Calculated properties

ordered Ge₀.₅Sn₀.₅O₂ in P2₁/c, No. 14, neutral v_Sn center, vs. pure elements, 36 atoms/cell by DFT-PBE -> energy of formation 10.83 eV
SnSi5C6 in P3m1, neutral Si-on-C antisite (site 5 of 6), 36-atom cell, from the pure elements by revPBE (remark: doubtful: it includes the strain energy of another functional's geometry) -> energy of formation 2.47 eV
ordered Mo₃Ga₀.₅Al₀.₅ in Pm3̄, No. 200, neutral v_Ga center, vs. pure elements, 32 atoms/cell by PET-OMAD-S (machine-learned potential) -> energy of formation 3.93 eV
ordered Mg₀.₅Hg₀.₅Se₀.₅Te₀.₅ in P3m1, No. 156, neutral v_Se center, vs. pure elements, 36 atoms/cell by DFT-PBEsol -> energy of formation 2.33 eV
Bi₅SbSeTe₈ in P1, No. 1, neutral Se_Te center (site 6 of 8), vs. pure elements, 30 atoms/cell by PBE+D3(BJ) -> energy of formation -0.18 eV
zincblende InAs, neutral As_In center, 32-atom supercell, As-rich conditions by DFT (LDA) -> energy of formation 1.31 eV
In5AlN6 in P3m1, neutral In vacancy (site 1 of 5), 36-atom cell, from the pure elements by PET-OMat-S+D3(BJ) (machine-learned potential) -> energy of formation 6.31 eV
ScInAlN₃ in P3m1, No. 156, neutral v_Al center, vs. pure elements, 24 atoms/cell by MACE-MPA-0 (machine-learned potential) -> energy of formation 5.89 eV
Zr2AlN in P63/mmc, neutral Zr vacancy, 32-atom cell, from the pure elements by MACE-MPA-0 (machine-learned potential) -> energy of formation 3.12 eV
MnFeNi in P3m1, neutral Fe vacancy, 27-atom cell, from the pure elements by DFT-PBEsol -> energy of formation 2.44 eV
ordered Cd₀.₅Hg₀.₅S₀.₅Te₀.₅ in P3m1, No. 156, neutral Cd_Te center, biaxial ε∥ = +0.8%, (0001) plane in the ordered lattice's basis, cell size 36 atoms, μi at pure-element values by DFT-PBE (remark: doubtful: it includes the strain energy of another functional's geometry) -> energy of formation 2.02 eV
ordered GaTe₀.₂₅Se₀.₇₅ in P3m1, No. 156, neutral Gaᵢ center, vs. pure elements, 32 atoms/cell by DFT-PBEsol (remark: doubtful: it includes the strain energy of another functional's geometry) -> energy of formation 1.31 eV
Cd₂ZnS₂Se in P3m1, No. 156, neutral v_S center (site 3 of 4), vs. pure elements, 36 atoms/cell by PET-OMat-S (machine-learned potential) -> energy of formation 2.61 eV
ordered In₀.₇₅Ga₀.₂₅P in Amm2, No. 38, neutral v_P center (next to 1 Ga and 3 In), vs. pure elements, 32 atoms/cell by r2SCAN+D4+SOC (remark: doubtful: it includes the strain energy of another functional's geometry) -> energy of formation 2.89 eV
Ba₂Pd₇Hg₃O₁₄ in C2/m, No. 12, neutral Bᵢ center, vs. pure elements, 26 atoms/cell by MACE-MPA-0 (machine-learned potential) -> energy of formation -2.08 eV
Hf₂ZrSnO₈ in Fmm2, No. 42, neutral Snᵢ center, vs. pure elements, 24 atoms/cell by MACE-MPA-0 (machine-learned potential) -> energy of formation 8.20 eV
In₂CTe in R3m, No. 160, neutral v_In center (3-fold site), biaxial ε∥ = -1%, (0001) plane in the ordered lattice's basis, cell size 28 atoms, μi at pure-element values by SevenNet-0 (machine-learned potential) -> energy of formation 3.14 eV
ordered Ge₀.₁Si₀.₉ in R3m, No. 160, neutral v_Si center (site 1 of 9), 30-atom supercell, Si-rich conditions by DFT-PBE (remark: doubtful: it includes the strain energy of another functional's geometry) -> energy of formation 3.20 eV
CrB-type MoB, neutral v_B center, 28-atom supercell, Mo-rich conditions by DFT (LDA) (remark: doubtful: it includes the strain energy of another functional's geometry) -> energy of formation 0.21 eV
trigonal Se in P3221, neutral N interstitial, 27-atom cell, from the pure elements by DFT (LDA) (remark: doubtful: it includes the strain energy of another functional's geometry) -> energy of formation 2.48 eV
MgZn₅O₆ in P3m1, No. 156, neutral v_O center (site 1 of 6), vs. pure elements, 36 atoms/cell by DFT-PBEsol -> energy of formation 3.85 eV
Ga5Al3N8 in P3m1, neutral Ga vacancy (site 5 of 5), 48-atom cell, from the pure elements by DFT-r2SCAN -> energy of formation 7.43 eV
ordered Ge₀.₁₂₅Si₀.₈₇₅ in Pm, No. 6, neutral Ge_Si center (site 1 of 7), 32-atom supercell, Ge-rich conditions by DFT (LDA) (remark: doubtful: it includes the strain energy of another functional's geometry) -> energy of formation 0.03 eV
CoAgAs₄ in P2₁/c, No. 14, neutral v_Ag center, vs. pure elements, 24 atoms/cell by DFT-PBE -> energy of formation -0.32 eV
TaTi₃Si₃Ge in Pmm2, No. 25, neutral Ta_Ge center, vs. pure elements, 32 atoms/cell by DFT-PBEsol (remark: doubtful: it includes the strain energy of another functional's geometry) -> energy of formation 0.92 eV
ordered PbZr₀.₅Ti₀.₅O₃ in I4mm, No. 107, neutral Zrᵢ center, vs. pure elements, 30 atoms/cell by DFT (LDA) (remark: doubtful: it includes the strain energy of another functional's geometry) -> energy of formation -0.94 eV
W3Mo5 in Pmmm, neutral Mo vacancy (site 2 of 4), 32-atom cell, W-rich by DFT-PBEsol (remark: doubtful: it includes the strain energy of another functional's geometry) -> energy of formation 3.70 eV
Ba₂ZrSnO₆ in P4/mmm, No. 123, neutral v_O center (next to 2 Sn), vs. pure elements, 30 atoms/cell by SevenNet-0 (machine-learned potential) -> energy of formation 4.28 eV
ordered In₀.₅Al₀.₅P₀.₅Sb₀.₅ in R3m, No. 160, neutral v_Al center, vs. pure elements, 28 atoms/cell by DFT-PBEsol (remark: doubtful) -> energy of formation 2.57 eV
Ca6HfO8 in Fm-3m, neutral O interstitial, 30-atom cell, from the pure elements by WC (remark: doubtful: it includes the strain energy of another functional's geometry) -> energy of formation 0.91 eV
ordered CdS₀.₂₅Se₀.₅Te₀.₂₅ in Pm, No. 6, neutral v_Cd center (site 3 of 4), vs. pure elements, 32 atoms/cell by MACE-MPA-0+D3(BJ) (machine-learned potential) -> energy of formation 1.86 eV
AlTaO₄ in Pbcn, No. 60, neutral v_Ta center, vs. pure elements, 48 atoms/cell by SCAN (remark: doubtful: it includes the strain energy of another functional's geometry) -> energy of formation 17.82 eV